Computed values

At the r2SCAN level, Al3BP3Sb (space group P3m1) shows a lowest zone-centre optic mode frequency (negative when imaginary) of 52.17 cm⁻¹.
According to SevenNet-l3i5 (machine-learned potential), Ga7P2Bi2Sb3 (space group #160) has a lowest zone-centre optic mode frequency (negative when imaginary) of 22.25 cm⁻¹.
At the MACE-MPA-0 (machine-learned potential) level, C11b Cr2Al (+1.6% (110) biaxial strain, out-of-plane dimension fixed) shows a lowest zone-centre optic mode frequency (negative when imaginary) of 164.1 cm⁻¹.
According to PBEsol, BaPtSe6 (space group #2) has a lowest zone-centre optic mode frequency (negative when imaginary) of 28.90 cm⁻¹.
At the r²SCAN+D3(BJ) level, InGeAsS (space group #156) shows a lowest zone-centre optic mode frequency (negative when imaginary) of 50.97 cm⁻¹.
According to PBEsol, Ti4RhCu3 (space group #99) has a lowest zone-centre optic mode frequency (negative when imaginary) of 57.24 cm⁻¹.
At the MACE-MPA-0 (machine-learned potential) level, Sc4O (space group #221) shows a lowest zone-centre optic mode frequency (negative when imaginary) of 157.2 cm⁻¹.
At the SevenNet-0 (machine-learned potential) level, Sc2PbZrO6 (space group #146) shows a lowest zone-centre optic mode frequency (negative when imaginary) of 79.85 cm⁻¹.